Ti2VSi2 (No. 127)
functional: DFT (r2SCAN)
reflectance R at λ = 589 nm: 50.78 %
index of refraction n for 589 nm light: 3.321
index of refraction n for 193 nm light: 2.129
optical constant k at λ = 193 nm: 2.186